First-principles data

[r2SCAN meta-GGA] Na3CeMn2Se6 (space group C2/m): avg. Bader vol. (Na) = 9.6 Å³, avg. Bader vol. (Ce) = 19.2 Å³, avg. Bader vol. (Mn) = 12.2 Å³, avg. Bader vol. (Se) = 34.8 Å³
[r2SCAN meta-GGA] LaPt4Si12 (space group Im-3): 400–700 nm absorption cross section per volume of a sphere in water in the small-particle limit = 14 μm²/μm³, 700–1350 nm absorption cross section per volume of a sphere in water in the small-particle limit = 7.0 μm²/μm³
[r2SCAN meta-GGA] tetragonal Ag2AlBO4 (space group I-4, No. 82): bulk modulus = 159 GPa
[r2SCAN meta-GGA] CaMgPt4 (space group F-43m): interband ε_2 at 0.5 eV = 80, interband ε_2 at 0.75 eV = 48, interband ε_2 at 1 eV = 40, interband ε_2 at 1.25 eV = 28, interband ε_2 at 1.5 eV = 19, interband ε_2 at 2 eV = 16
[HSE06 hybrid DFT] AuBi2As (space group R3m): calculated E_g^SOC = 0.00 eV
[r2SCAN meta-GGA] cubic intermetallic La2Y2Au3 (space group I2_13, No. 199): La 5d projected DOS at the Fermi level (states/eV per La atom) = 1.28, La 4f projected DOS at the Fermi level (states/eV per La atom) = 0.16, Y 4d projected DOS at the Fermi level (states/eV per Y atom) = 1.25, Au 5d projected DOS at the Fermi level (states/eV per Au atom) = 0.081
[r2SCAN meta-GGA] monoclinic yttrium tantalum gallium nitride Y2Ta4Ga3N3 (space group C2/c, No. 15): average volume per atom = 15.1 A^3/atom
[r2SCAN meta-GGA] Sr2NiAg (space group Amm2): plasma frequency = 3.55 eV, Fermi-surface rms average of v_F = 5.15 ×10⁵ m/s, product of electrical resistivity ρ and carrier mean free path λ = 21.7 ×10⁻¹⁶ Ω m², minimum plasma energy ħω_p = 2.73 eV, largest principal plasma frequency = 4.40 eV, electrical resistivity times electron mean free path (ρ·λ) for transport along the best axis = 14.5 ×10⁻¹⁶ Ω m²